Simulation summary

Within PBE, an atomically thin sheet of SnGe₅S₃Se₃ is found to have an E_mix (reference: Sn₂SSe and Ge₂SSe sheets of the same type) of -3.177 meV/atom.

Within PBEsol, an atomically thin sheet of SnGeSSe is found to have an E_mix (reference: Sn₂SSe and Ge₂SSe sheets of the same type) of 1.218 meV/atom.